First-principles data

According to r2SCAN meta-GGA, Ta₂MnFe₃ [No. 166] has a volumetric mass density of 12.04 g cm⁻³, a decomposition energy ΔE_d (compound minus competing phases) of 18 meV atom⁻¹, a cohesive energy per atom of 5.61 eV/atom and a N(E_F) of 0.73 per eV per atom. According to r²SCAN+U, Cu2Mg2CdNiV4O16 [C2/m] has an atomic volume of 11 A^3/atom. At the r2SCAN meta-GGA level, Sr₂Mo₃O₅ [No. 139] shows a ΔH_f of -2.2 eV/atom. According to r²SCAN+rVV10, LiGaI4 [P21/c] has a computed band gap of 2.8 eV.